Computed values

CsO₃Br(11-20) [R3m, #160], 16.1 Å thick / HSE / calculated Eg^dir 6.035 eV
Ga4GeSb2Te [I-42m] / HISS / calculated Eg^dir 1.092 eV / reciprocal of the direction-averaged inverse hole effective mass 0.120 mₑ